First-principles data

At the PET-MAD level, the Fe2LaSi2(101) surface (I4/mmm) shows a MLIP molecular adsorption energy of N2 (MLIP-relaxed structures) of -1.96 eV and a MLIP energy of adjacent coadsorbed N2 fragments (MLIP-relaxed structures) of -2.44 eV.
At the PET-MAD level, the AuBe5-type Ni5Zr(111) surface shows a MLIP molecular adsorption energy of N2 (MLIP-relaxed structures) of -0.84 eV.
At the PET-MAD level, the (010) surface plane of molybdenum borocarbide (Mo2BC) (Cmcm) shows a MLIP molecular adsorption energy of N2 (MLIP-relaxed structures) of -0.47 eV.
According to PET-MAD, the LiOs3Si3Ti2(011) surface (Amm2) has a MLIP molecular adsorption energy of N2 (MLIP-relaxed structures) of -1.38 eV.
At the PET-MAD level, the B2Ir3Y(11-21) surface (P6/mmm) shows a MLIP molecular adsorption energy of N2 (MLIP-relaxed structures) of -1.17 eV and a MLIP energy of adjacent coadsorbed N2 fragments (MLIP-relaxed structures) of -1.69 eV.
At the PET-MAD level, the (101) surface of LaIrGa (Pnma) shows a MLIP molecular adsorption energy of N2 (MLIP-relaxed structures) of -0.72 eV.
According to PET-MAD, the PRhSbTh(101) surface (P4/nmm) has a MLIP molecular adsorption energy of N2 (MLIP-relaxed structures) of -0.58 eV.
At the PET-MAD level, the (101) surface of HoTcSi (Pnma) shows a MLIP molecular adsorption energy of N2 (MLIP-relaxed structures) of -1.61 eV.
At the PET-MAD level, the ScSiTc(101) surface (Pnma) shows a MLIP molecular adsorption energy of N2 (MLIP-relaxed structures) of -2.20 eV.
At the PET-MAD level, the P5TcW4(151) surface (Amm2) shows a MLIP molecular adsorption energy of N2 (MLIP-relaxed structures) of -0.87 eV.
According to PET-MAD, the AsIrOsPTh(001) surface (P4/nmm) has a MLIP molecular adsorption energy of N2 (MLIP-relaxed structures) of -1.87 eV.
According to PET-MAD, the (120) surface of ZrMoRu2P2 (Pmn21) has a MLIP molecular adsorption energy of N2 (MLIP-relaxed structures) of -0.90 eV.